DFT (r2SCAN) predicts that potassium cobalt fluoride [P4/mmm, no. 123] has an a-axis lattice constant of 4.019 Å, a unit-cell edge length c of 4.061 Å, a crystal density of 3.924 g/cm3 and a mean NN distance of 2.180 Å. As measured, KCoF3 (cubic perovskite, Pm-3m) has a density of 3.821 g/cm³ (298 K, X-ray density).
DFT (r2SCAN) predicts that ZnPdSrAsSb [P4/nmm, no. 129] has a density of states within about 0.2 eV of the Fermi energy of 0.492 states/eV per atom.
HSE06+BSE gives face-centered cubic Rn a median optical transition energy E_med of 7.505 eV.
HSE12s predicts that CaBAsO₅ [P3₁21, no. 152] has a calculated band gap of 5.68 eV.